Compound & Space group & Method & Remark & Calculated density [g/cc] \\
\hline
Au$_4$CuSn$_2$Sr & R-3m & r²SCAN & elastically unstable & 11.2 \\
AuInPd & I4mm & r²SCAN & - & 13.1 \\